r²SCAN predicts that a ScIn3/N-terminated diamond(100) Schottky contact has a specific interfacial energy of 2.55 J m-2.
r²SCAN gives Be replacing Al or Ga at the interface of Al0.5Ga0.5As grown on GaAs(001) (0.78·10¹⁴ at./cm²) a dopant energy at the interface relative to that in bulk GaAs of 0.03 eV and a dopant energy at the interface relative to that in bulk Al0.5Ga0.5As of -0.15 eV.
r2SCAN with HSE06's opening predicts that the amorphous-SiO2/mostly crystalline HfO2 interface with an oxide layer of Cs and Sc in a 50:50 ratio (remark: a learned potential made the glass) has a calculated band gap E_g of the slab of 4.598 eV.
r2SCAN+rVV10 gives monolayer MoS2 on Ti(10-10) (remark: the sheet didn't stay whole) a work per unit area to rigidly separate the interface of 5.335 J m-2, an equilibrium interlayer distance d_eq of 1.437 Å, a WF of the contact of 3.801 eV and a vacuum level shift on adding the 2D layer of 1.414 eV.
r2SCAN+rVV10 predicts that a film of WB2(0001) (P63/mmc) on BiSe2(10-1) (C2/m) has a closest atomic contact across the interface of 2.50 Å and an interface dipole potential of 0.09 eV.
r2SCAN+rVV10 with HSE06 band edges predicts that Y(0001) on MgO(001) has a Schottky barrier Φ_n of 2.02 eV.
r²SCAN gives crystalline AuTa on amorphous ZrO2 with 7 O/nm² between them (remark: a learned potential made the glass; this method failed its lab check) an effective gate work function φ_m,eff of 4.293 eV.
r2SCAN+rVV10 with HSE06 band edges gives the TiO2(101) (I41/amd)/ZrS3(001) (P21/m) heterojunction a valence-band edge of the film above that of the substrate of -1.51 eV and a conduction-band edge of the film above that of the substrate of 0.12 eV.